{"compound": "a-InZnO (In:Zn = 2:1)", "system": "In atom (bonded to 6 O; 3.34 Å from the defect) at interstitial H (charge -1; as H on metal; nearest metals In at 1.7 Å, Zn at 1.8 Å, In at 2.1 Å, In at 3.3 Å and In at 3.4 Å)", "method": "r2SCAN", "remark": "not checked against measurements; a learned potential made the glass; usually not the lowest form at this charge; without the cell's charged background, about 0.2 eV higher per unit of positive charge; with the core hole its sign may differ", "initial-state contribution to the In 1s binding energy shift from the average over In atoms in the defect-free film [eV]": 0.20, "initial-state chemical shift of the In 1s XPS binding energy from the same atom's defect-free value [eV]": -0.15}
{"compound": "a-GaZnO (Ga:Zn = 5:1)", "system": "O atom (bonded to 3 Ga at 1.85 to 1.91 Å), defect-free, melt-quenched sample 4", "method": "HSE06 on r2SCAN geometries", "remark": "such values missed their lab check; a learned potential made the glass", "¹⁷O quadrupole coupling C_Q (eQV_zz/h) [MHz]": 5.66}
{"compound": "As2Se3 (amorphous)", "system": "one HF molecule", "method": "transition-state theory on PBE0-D3(BJ) on r2SCAN+rVV10 geometries", "remark": "not checked against measurements; a learned potential made the glass; uncertain by an order of magnitude or more; a real film may be far more permeable; in some cells a lower path may be missing, or the gas only turns or shifts at the saddle", "log10 of the permeability coefficient in mol/(m·s·Pa) at infinite dilution and 200 °C, median over 5 simulation cells": -17.6, "log10 of the permeability coefficient in mol/(m·s·Pa) at infinite dilution and 400 °C, median over 5 simulation cells": -16.6}
{"compound": "Ta(NMe2)5 adsorbed on bare GaN(10-10)", "system": "coverage 0.55 per nm², reacted: split into TaC8H24N4 (on Ga and N) and C2H6N (on Ga), 1 Ta-N bond opened", "method": "ωB97M-V//r2SCAN+rVV10", "remark": "not checked against measurements; other products may be lower", "reactive adsorption energy relative to the gas-phase molecule (negative = exothermic) [eV]": -2.99}
{"compound": "Si0.5Ge0.5(100)-(2×1), with one H on each dimer atom, then modified (added O: 1.6 per nm²)", "system": "recoil ejection of SiHO from the surface, kick along the outward normal to the group SiHO as a whole with ligands that it shared with its neighbours, which has 2 Si-Ge and 1 O-Si bonds to the surface and whose Si lies 1.36 Å below the highest atom, 1.22 nm² cell at 0 K, one trajectory after a recoil of 10.34 eV", "method": "r2SCAN molecular dynamics", "mag. moment on the SiHO (atomic spheres, 93.61 fs) [Bohr magnetons]": 0.34, "mag. moment on the SiHO (atomic spheres, 115.81 fs) [Bohr magnetons]": 0.44}
{"compound": "Ge dangling bond backed by two O and one Ge near the GeO2/Ge(001) interface (model 2)", "system": "1.1 Å into the amorphous GeO2 from interface 1, total charge 0, reaction: Ge-H + H′2 → Ge-H′ + HH′", "method": "r2SCAN+rVV10", "remark": "one path at one site in one model; not checked against measurements", "reactant-state energy measured from the neutral passivated site and a gas-phase H2 molecule at infinite separation [eV]": -0.05, "energy of the transition state with respect to a lone neutral passivated site and a free H2 molecule [eV]": 2.67, "energy of the final state with respect to the neutral passivated site alone and a free H2 molecule [eV]": 0.42}
{"compound": "the reaction HI* → H* + I* on Ru(0001) precovered with 2.9 PF3 per nm²", "system": "1.02 nm² cell", "method": "r2SCAN+rVV10//rev-vdW-DF2", "remark": "the same calculation in rev-vdW-DF2 missed its lab check on clean surfaces' barriers; the saddle is mainly another motion than the bond's breaking", "forward barrier E_a,fwd, referenced to the adsorbed reactant [eV]": 0.03, "E_TS − E(separately adsorbed products) [eV]": 2.32}
{"compound": "amorphous In-Ga oxide (In:Ga = 3:1)", "system": "O atom (bonded to 2 In and 1 Ga at 1.82 to 2.13 Å), defect-free, quenched sample 8", "method": "HSE06 on r2SCAN geometries", "remark": "such values missed their lab check; a learned potential made the glass", "¹⁷O quadrupole coupling C_Q (eQV_zz/h) [MHz]": 5.80}
{"compound": "amorphous In-Ga-Zn oxide (In:Ga:Zn = 2:1:2)", "system": "Ga atom (bonded to 4 O; 3.44 Å from the defect) at an O vacancy holding one H (charge +1; as H on metal; the missing O was bonded to 2 In and 1 Zn; nearest metals In at 2.1 Å, Zn at 2.5 Å, Zn at 2.6 Å, In at 2.7 Å and Zn at 3.2 Å)", "method": "LAK on r2SCAN geometries", "remark": "such values missed their lab check; a learned potential made the glass", "nuclear quadrupole coupling constant C_Q of ⁷¹Ga [MHz]": 14.5}
{"compound": "rhombohedral Bi2Se3", "space_group": "R-3m", "system": "interstitial F, with the pure elements as reservoirs", "method": "HSE06", "remark": "a lower state may be missing; not checked against measurements", "formation energy for E_F in the middle of the band gap [eV]": -1.65, "most stable charge state with the Fermi level at midgap [e]": -1, "formation energy E_f of the defect with charge +1 for a Fermi level at the top of the valence band [eV]": -1.99, "formation energy E_f of the defect with charge -1 for a Fermi level at the top of the valence band [eV]": -1.23}
{"compound": "cassiterite (stannic oxide)", "system": "Mo incorporated on the Sn sublattice, charge +1, spin 1/2, about D2h symmetry, nucleus: Sn with 6 O at 2.05 to 2.10 Å, 3.21 Å from the atom with the most spin, mean of 2 alike", "method": "r2SCAN on HSE06 geometries", "remark": "the isotropic part lacks core polarization", "Fermi contact term of the ¹¹⁹Sn hyperfine interaction [MHz]": -1235, "axial component b of the tin-119 hyperfine tensor (A∥ = A_iso + 2b) [MHz]": -14.4}
{"compound": "amorphous InGaZnO4 (cooled at 3 K/ps)", "system": "O vacancy holding one H (charge -1; with two electrons trapped on metals)", "method": "r2SCAN", "remark": "not checked against measurements; a learned potential made the glass; with the core hole its sign may differ; some sites may ionize in a larger cell; some sites include a lasting rearrangement of the glass; most sites are probably less stable than at charge +1", "site-to-site 1σ variation in the initial-state O 1s CLS for 29 sites, each an average over O within 4 Å of the defect, relative to the same atoms without the defect [eV]": 0.07}